Crystal & Case & Theory & Remark & Result \\
\hline
pristine Ru(0001) & reaction [C2H3O2]* + Ru(dmbd)(CO)3 → [C2H3O2]Ru(dmbd)(CO)2* + CO (Ru(dmbd)(CO)3 = tricarbonyl(2,3-dimethylbutadiene)ruthenium) at a full inhibitor layer of acetic acid (bound by AcOH → C2H3O2* + ½ H2; 7.6 per nm²), less one molecule per cell,, 1.57 nm² cell, gas at 10 Pa & transition-state theory on r2SCAN+rVV10 & not checked against measurements; from a constrained structure, not a true saddle; the true top may be higher; with estimated vibrations & lg(r_net / s⁻¹) per site, competing pathways excluded, T = 150 °C -28.2; lg(r_net / s⁻¹) per site, competing pathways excluded, T = 250 °C -23.4; lg(r_net / s⁻¹) per site, competing pathways excluded, T = 350 °C -20.1 \\
a-SiO₂ with a surface OH coverage of 4.1 per nm² & reaction SiMe(NMe2)3 → SiC7H21N3(H)* (in which the surface's O-H bond parts, with what it took from the surface in brackets; SiMe(NMe2)3 = tris(dimethylamino)(methyl)silane), 1.45 nm² cell, gas at 10 Pa & transition-state theory on rev-vdW-DF2//r2SCAN+rVV10 & this method missed its lab check on sticking probabilities; one patch of a glass that a learned potential made; the adsorbed and transition states count from slightly different forms of the surface; the product can fall back, so it assumes a further step that takes 1 s; the reference surface relaxed to a lower form; the slab has a lower form & lg(r_net / s⁻¹) per site, competing pathways excluded, T = 150 °C -0.4; lg(r_net / s⁻¹) per site, competing pathways excluded, T = 250 °C -3.3; lg(r_net / s⁻¹) per site, competing pathways excluded, T = 350 °C -5.2; lg(r_net / s⁻¹) per site, competing pathways excluded, T = 450 °C -6.6 \\